Simulation summary

When a neutral B interstitial in GaB2P2Sb in P3m1 (24-atom cell) is calculated with DFT (PBEsol) (remark: doubtful), the net magnetic moment of the simulation cell (spin only) is 0.192 μ_B and the highest spin moment of any atom is 0.016 μ_B. When a molybdenum-on-tantalum substitution in TaO<sub>2</sub>F in No. 46 (site fraction 1/8) is calculated with LDA+U (remark: doubtful: the moment doesn't fit the electron count, so bands are partly filled on this k-mesh), the net magnetic moment of the simulation cell (spin only) is 0.708 μ_B and the highest spin moment of any atom is 0.384 μ_B. When B substituting for Si in Zn3Si3WO12 in R3 (1 in 6) is calculated with EV93, the net magnetic moment of the simulation cell (spin only) is 1.001 μ_B and the highest spin moment of any atom is 0.517 μ_B. When a neutral aluminum-on-arsenic antisite defect (next to 2 Al and 2 Ga) in ordered Ga<sub>0.8</sub>Al<sub>0.2</sub>P<sub>0.6</sub>As<sub>0.4</sub> in No. 8 (calculated in a cell of 30 atoms) is calculated with PBEsol+D3(BJ) (remark: doubtful), the net magnetic moment of the simulation cell (spin only) is 0.482 μ_B and the highest spin moment of any atom is 0.045 μ_B. We ran DFT-LDA on the neutral sulfur vacancy in a sheet of MnS<sub>2</sub> (calculated in a cell of 36 atoms) (remark: doubtful: the moment doesn't fit the electron count, so bands are partly filled on this k-mesh) and found that its net magnetic moment of the simulation cell (spin only) is 35.78 μ_B and its highest spin moment of any atom is 3.212 μ_B. We ran r2SCAN+rVV10 on an aluminum-on-vanadium substitution in zircon LuVO<sub>4</sub> (site fraction 1/6) and found that its net magnetic moment of the simulation cell (spin only) is 2 μ_B and its highest spin moment of any atom is 0.359 μ_B. When Sc substituting for Ni in L12 MnNi3 in Pm-3m (1 in 24) is calculated with r2SCAN meta-GGA (remark: doubtful), the net magnetic moment of the simulation cell (spin only) is 42.72 μ_B. We ran r2SCAN+D3(BJ) on a copper-on-mercury substitution in cinnabar-type HgO (site fraction 1/12) and found that its net magnetic moment of the simulation cell (spin only) is 1 μ_B and its highest spin moment of any atom is 0.622 μ_B. We ran MGGAC on a niobium-on-magnesium substitution in MgO (Nb doping level: 12.5%) and found that its net magnetic moment of the simulation cell (spin only) is 2.999 μ_B and its highest spin moment of any atom is 2.127 μ_B. We ran DFT-LDA on the neutral gallium vacancy (site 2 of 3) in Ga<sub>3</sub>Al<sub>3</sub>PAs<sub>5</sub> in No. 1 (calculated in a cell of 24 atoms) (remark: doubtful) and found that its net magnetic moment of the simulation cell (spin only) is 0.000 μ_B and its highest spin moment of any atom is 0.000 μ_B. We ran r2SCAN+rVV10 on Ge substituting for O (site 3 of 4) in NbVO5 in Pnma (1 in 20) and found that its net magnetic moment of the simulation cell (spin only) is 2 μ_B. We ran TM on a gold-on-magnesium substitution in MgAl<sub>2</sub>GeO<sub>6</sub> in No. 15 (site fraction 1/4) and found that its net magnetic moment of the simulation cell (spin only) is 1 μ_B and its highest spin moment of any atom is 0.510 μ_B. We ran DFT (PBEsol) on the neutral vanadium vacancy (8-fold site) in V<sub>4</sub>CrFe<sub>3</sub> in No. 123 (calculated in a cell of 32 atoms) (remark: doubtful) and found that its net magnetic moment of the simulation cell (spin only) is 1.333 μ_B. We ran vdW-DF2 on a barium-on-rubidium substitution in Rb<sub>2</sub>VF<sub>4</sub> in No. 139 (site fraction 1/8) (remark: doubtful) and found that its net magnetic moment of the simulation cell (spin only) is 0.014 μ_B and its highest spin moment of any atom is 2.691 μ_B. When the neutral antimony vacancy (site 3 of 3) in Ga<sub>6</sub>AlAs<sub>4</sub>Sb<sub>3</sub> in No. 8 (calculated in a cell of 42 atoms) is calculated with B3LYP (remark: doubtful), the net magnetic moment of the simulation cell (spin only) is 0.500 μ_B and the highest spin moment of any atom is 0.068 μ_B. We ran HSE06 hybrid DFT on Si substituting for N (6-fold site) in YZn3N3 in P63/mmc (16.7% Si) (remark: doubtful) and found that its net magnetic moment of the simulation cell (spin only) is 0.125 μ_B and its highest spin moment of any atom is 0.063 μ_B.